Simulation summary

1. KC6O3NH2Cl2 [P-1], electrons: r²SCAN + SOC (remark: The undoped crystal's own electrons and holes change the coefficient by 10 μV/K or more up to 10¹⁸ per cm³ at 900 K, and the second set's often at heavier doping and lower temperature too. Those values hang on the gap, and on giving electrons and holes the same relaxation time. r2SCAN usually makes a gap too narrow. HSE06 gives these bands a gap of 2.19 eV; The electrons are so heavy that they may hop rather than move in bands, which the calculation assumes) Seebeck coefficient at 300 K and a carrier concentration of 1e+18 cm⁻³ -692 uV/K, Seebeck coefficient at 300 K and a carrier concentration of 1e+19 cm⁻³ -494 uV/K, Seebeck coefficient at 300 K and a carrier concentration of 1e+20 cm⁻³ -297 uV/K, Seebeck coefficient at 300 K and a carrier concentration of 1e+21 cm⁻³ -111 uV/K
2. Al2BaGeS6 [No. 1], free holes: r²SCAN + SOC Seebeck coefficient at 300 K and a carrier concentration of 1e+18 cm⁻³ 656 uV/K, Seebeck coefficient at 300 K and a carrier concentration of 1e+19 cm⁻³ 459 uV/K, Seebeck coefficient at 300 K and a carrier concentration of 1e+20 cm⁻³ 270 uV/K, Seebeck coefficient at 300 K and a carrier concentration of 1e+21 cm⁻³ 114 uV/K